Computed values

When the (010) surface of Pb2ZrTiO6 (Amm2) (16.1 Å film) is calculated with DFT (PBE), the IP is 5.3 eV.
We ran PET-OMAD-S (machine-learned potential) on the neutral V_Si defect in FeB-type hafnium monosilicide (32-atom host supercell, Si-rich regime) and found that its defect formation enthalpy ΔHf is 2.2 eV.
We ran PET-MAD-S 1.6 (machine-learned potential) on the Cl_Se defect (site 6 of 7) in Ta₂W₂Se₇Te (P1) (1/14 substitution) (remark: doubtful: it includes the strain energy of another functional's geometry) and found that its energy of substitution is -0.3 eV.
When Al substituting for Ge (next to 6 Ag and 3 Sc) in ScAgGe (P31m) (1 in 18) is calculated with DFT (PBEsol), the energy of substitution is 0.3 eV.
In the lab, Al2O3 (phase not stated) shows an electron affinity of 1.92 eV. When the (100) surface of theta-Al2O3 (C2/m) (11.5 Å film) is calculated with DFT (PBEsol), the CBM depth below vacuum is 2.6 eV.
We ran DFT (PBEsol) on PdCu7 (Pmmm) and found that its DOS near EF (about ±0.4 eV) is 0.292 states/eV per atom.
We ran DFT (r2SCAN) on Si substituting for Ir in Zr2Ir (I4/mcm) (1 in 8) and found that its lattice parameter a is 6.518 Å, its c lattice constant is 5.690 Å, its ⟨dNN⟩ (dopant site, 10-fold coordination) is 2.801 Å and its atomic volume change ΔΩ/Ω0 is -1.283 %.
When the Bi_Te defect (site 4 of 4) in WMoTe₄ (P3̄m1) (dopant: Bi, 12.5%) is calculated with DFT (r2SCAN), the calculated energy of the lowest unoccupied state relative to the highest occupied state is 0.000 eV.
When WMoPt3Al7 (P312) is calculated with PET-OMAD-S (machine-learned potential), the ΔEf is -0.4 eV/atom.
When Cd₃InGaSnO₈ (Cm) is calculated with DFT (PBEsol) (remark: doubtful), the orientationally averaged effective hole mass (harmonic average) is 1.434 m₀.
We ran DFT (PBEsol) on the ZrTaC₂ (112̄0) surface (R3̄m) (film 9.6 angstroms in thickness) and found that its electron work function is 3.7 eV.
We ran DFT (r2SCAN) on the TiNbSi₄ (110) surface (F222) (film 8.3 angstroms in thickness) and found that its electron work function is 4.1 eV.
When a neutral Al-on-Ti antisite (next to 6 Al, 2 Ga and 4 Ti) in Ti6GaAl5 (C2/m) (36-atom cell, from the pure elements) is calculated with MACE-MPA-0 (machine-learned potential), the defect formation enthalpy ΔHf is 0.3 eV.
When the neutral V_Pb defect in PbGe₃ (P4̄m2) (32 atoms per supercell) is calculated with DFT (PBE), the DOS near EF (about ±0.4 eV) is 0.313 states/eV per atom.
We ran DFT (PBEsol) on TaNb₂N₃ (Cm) and found that its ΔEf is -1.4 eV/atom.
When the neutral V_As defect (site 4 of 5) in In₆PAs₅ (P3m1) (36-atom supercell, referenced to the pure elements) is calculated with DFT (PBEsol), the defect formation enthalpy ΔHf is 2.4 eV.